| compound | case | method | remark | result |
|---|---|---|---|---|
| amorphous Zr95Ti5 oxide | - | r2SCAN+rVV10 | a learned potential made the glass | harmonic heat capacity (100 K) 0.173 J/(g K); harmonic heat capacity (150 K) 0.279 J/(g K); harmonic heat capacity (200 K) 0.362 J/(g K); harmonic heat capacity (250 K) 0.423 J/(g K); harmonic heat capacity (300 K) 0.467 J/(g K); harmonic heat capacity (400 K) 0.522 J/(g K) |
| amorphous Al3O3N | P on Al's site, mean over sites | HSE06 hybrid DFT | this method failed its lab check in oxides; a learned potential made the glass; often metastable | transition level above valence band (0/-1) 4.42 eV; transition level below conduction band (0/-1) 0.15 eV |
| amorphous Ge31Sb11S58 | - | r2SCAN+rVV10 | a learned potential made the glass; its conductivities tend to be high | Cahill-Pohl minimum thermal conductivity at 300 K 0.39 W/(m K); Cahill-Pohl minimum thermal conductivity at high temperature 0.40 W/(m K); longitudinal speed of sound 2.99 km/s; transverse speed of sound 1.64 km/s |
| non-crystalline Sb8Se10Te82 | - | r2SCAN with HSE06's shift | a learned potential made the glass | refractive index at 1550 nm 4.848 |